DFT results

| compound | space group | theory | lowest optical phonon at the zone centre (negative if imaginary) [cm⁻¹] |
|---|---|---|---|
| W₃Mo₅ | #35 | PET-OMat-S (machine-learned potential) | 48.41 |